Computed values

LaHf<sub>2</sub>Co<sub>2</sub> (I4/mmm, No. 139) | DFT-r2SCAN | bulk modulus 110 GPa
maricite-type sodium manganese(II) phosphate | r2SCAN+U | bulk modulus 94 GPa
ordered Cd<sub>0.5</sub>Zn<sub>0.5</sub>O (Pmn2<sub>1</sub>, No. 31) | DFT-r2SCAN | bulk modulus 123 GPa
BaNb(PO<sub>4</sub>)<sub>2</sub> (C2/m, No. 12) | DFT-r2SCAN | bulk modulus 64 GPa
Y3VO6 (R-3) | r2SCAN+U | bulk modulus 159 GPa
SrSn<sub>2</sub>Br<sub>6</sub>·5H<sub>2</sub>O (C2/c, No. 15) | r2SCAN+rVV10 | bulk modulus 19 GPa
magnesium tetrafluoroborate (Mg(BF<sub>4</sub>)<sub>2</sub>) (C2/m, No. 12) | r2SCAN+rVV10 | bulk modulus 25 GPa
Ca<sub>2</sub>IrAl<sub>3</sub> (P6<sub>3</sub>/mmc, No. 194) | DFT-r2SCAN | bulk modulus 84 GPa
Y<sub>6</sub>SnAs<sub>2</sub>Se<sub>3</sub> (C2/m, No. 12) | r2SCAN+rVV10 | bulk modulus 77 GPa
ZnP<sub>3</sub>O<sub>9</sub> (Cc, No. 9) | DFT-r2SCAN | bulk modulus 41 GPa
Y<sub>13</sub>Co<sub>2</sub> (P-1, No. 2) | DFT-r2SCAN | bulk modulus 39 GPa
La<sub>2</sub>Zn<sub>5</sub>Si<sub>3</sub> (P4mm, No. 99) | DFT-r2SCAN | bulk modulus 87 GPa
Ba<sub>2</sub>ZnSb (Amm2, No. 38) | r2SCAN+rVV10 | bulk modulus 29 GPa
C<sub>6</sub>H<sub>2</sub>CaO<sub>4</sub>S (Pbcm, No. 57) | r2SCAN+rVV10 | bulk modulus 52 GPa
LaPt<sub>4</sub>Si<sub>12</sub> (Im-3, No. 204) | DFT-r2SCAN | bulk modulus 142 GPa
Sr3Ag4In2 (C2/m) | DFT-r2SCAN | bulk modulus 42 GPa